DFT results

CaLa$_4$Zn$_5$ (P4/mmm, No. 123)
functional: HSE06
theoretical bandgap energy: 0.0 eV

TiAl3-type Pt$_3$V, Au$_{Pt}$ defect (site 1 of 2), 1 in 24
functional: SevenNet-0 (machine-learned potential)
ΔE$_{sub}$: 0.9 eV